First-principles data

At the PET-OMat-S+D3(BJ) (machine-learned potential) level, Bi substituting for La in LaAlO3 (Imma) (1 in 8) shows a substitutional energy of 6.30 eV.